DFT results

Q: What does HSE06 ΔSCF on r2SCAN+rVV10 geometries give for a surface O atom (bonded to H and Si, and to Ti of the adsorbate; donating an H bond to O; level with the adsorbate-free surface's top heavy atom) beside intact adsorbed TiBr4 on (101) surface of α-cristobalite SiO2 with a single-silanol density of 4.9 nm⁻² (θ = 0.61 nm⁻²) (remark: its lab check passed, but had no case like this)?
A: The core-level O 1s binding energy (from the vacuum level of the adsorbate-free surface, calibrated to one measured line) is 538.94 eV and the core-level O 1s binding-energy shift (relative to the substrate's own line) is 0.99 eV.